- Ga1 In2 P2 Sb1 [I4̄m2, No. 119], (100) facet, 8.4 Å slab: r²SCAN+rVV10 CBM depth below vacuum 3.98 eV
- InSiTe3, neutral Te vacancy in a sheet, 30-atom cell: HSEsol (remark: doubtful) CBM depth below vacuum 4.20 eV
- As1 Cd1 Na1 [F4̄3m, No. 216], (110) facet, 9.2 Å slab: HISS CBM depth below vacuum 3.00 eV
- O2 Sn1 Zn1 [P1̄, No. 2], (001) facet, 22.2 Å slab: HLE16 CBM depth below vacuum 4.00 eV
- Rh₂S₃ (rhodium(III) sulfide) [Pbcn, No. 60], (010) facet, 8.9 Å slab: HISS CBM depth below vacuum 5.48 eV
- I2 Pb3 S2, (110)-oriented film, film thickness ~12 Å, plane indexed on the ordered lattice: DFT-HSE06 CBM depth below vacuum 3.41 eV
- ordered Hg₀.₄Zn₀.₆Se [Imm2, No. 44], (100) facet, 8.2 Å slab: HISS CBM depth below vacuum 4.04 eV
- Cd3 Mg2 S1 Te4 [Cm, No. 8], (010) facet, 6.7 Å slab: DFT-PBEsol CBM depth below vacuum 3.63 eV
- Hg1 K2 Te2 [C2/m, No. 12], (010) facet, 14.1 Å slab: DFT-PBEsol CBM depth below vacuum 3.09 eV
- SbS2 [C2/m], sheet, 1 layer: rVV10 CBM depth below vacuum 3.60 eV
- Al2 Ga1 N3 [I4̄m2, No. 119], (100) facet, 4.7 Å slab: DFT-HSE06 CBM depth below vacuum 3.30 eV
- Ca2 Mg1 S3 [P3̄m1, No. 164], (101̄0) facet, 10.1 Å slab: MS0 CBM depth below vacuum 2.90 eV
- ordered Sc₀.₅In₀.₅N [P3m1, No. 156], (112̄0) facet, 3.6 Å slab: HISS CBM depth below vacuum 2.62 eV
- CaWO4 [I41/a], (101) surface, 9.5 Å film: DFT-r2SCAN CBM depth below vacuum 1.66 eV
- I3 K2 Rb1 [Immm, No. 71], (100) facet, 10.0 Å slab: DFT-PBEsol CBM depth below vacuum 1.86 eV
- ordered Sn₀.₅Ge₀.₂₅Si₀.₂₅ [Pm, No. 6], (010) facet, 10.6-Å-thick slab passivated with hydrogen: DFT-HSE06 CBM depth below vacuum 3.37 eV
- SnGeSe2, sheet: SG4 CBM depth below vacuum 3.39 eV
- WMoSe2Te2 [C2/m], sheet, 1 layer: DFT (LDA) (remark: doubtful) CBM depth below vacuum 4.27 eV
- Hf1 S6 Sn1 Zr1 [R3, No. 146], two-dimensional (2D) nanosheet, 1-layer slab: optB88-vdW CBM depth below vacuum 6.12 eV
- Bi2 Ge2 O7 [C2/m, No. 12], (110) facet, 5.7 Å slab: DFT-HSE06 CBM depth below vacuum 3.35 eV
- Cs2 F6 Ir1 K1 [Fm3̄m, No. 225], (110) facet, 12.8 Å slab: r²SCAN+SOC CBM depth below vacuum 1.44 eV
- I6 In2 Zr1 [R3̄, No. 148], two-dimensional (2D) nanosheet, 4L: mBEEF CBM depth below vacuum 4.36 eV
- Bi2 S1 Sb2 Te5 [Cm, No. 8], two-dimensional (2D) nanosheet, 1-layer slab: PBE0@PBE CBM depth below vacuum 3.95 eV
- Ba2 Bi2 Sn1 [Cmc2₁, No. 36], (100) facet, 9.4 Å slab: DFT-HSE06 CBM depth below vacuum 2.38 eV
- orthorhombic inverse perovskite Sr₃SiO, (001) facet, 3.5 Å slab: r²SCAN+D4 CBM depth below vacuum 2.24 eV
- Ni1 S4 Zr2 [Cm, No. 8], (010) facet, 5.5 Å slab: DFT-PBEsol CBM depth below vacuum 4.46 eV
- Al2 Ga3 P4 Sb1 [R3m, No. 160], (112̄0) facet, 5.9 Å slab: SCAN+rVV10 CBM depth below vacuum 4.96 eV
- Nb1 Rh1 Se2 Te2 [Pm, No. 6], two-dimensional (2D) nanosheet, 1-layer slab: r²SCAN+D3(BJ) (remark: doubtful) CBM depth below vacuum 5.00 eV
- Cu1 Se2 Y1 [P3m1, No. 156], (112̄0) facet, 8.1 Å slab: DFT-PBEsol CBM depth below vacuum 3.27 eV
- Al1 H1 Rb1 Sb1 [R3m, No. 160], (112̄0) facet, 4.4 Å slab: TASK CBM depth below vacuum 1.11 eV
- Bi2 O2 Sr2 Te3 [C2/m, No. 12], (010) facet, 8.5 Å slab: r²SCAN+D4 CBM depth below vacuum 3.22 eV
- Ag1 Co1 H6 K2 [P3̄m1, No. 164], (112̄0) facet, 8.4 Å slab: optB88-vdW CBM depth below vacuum 2.42 eV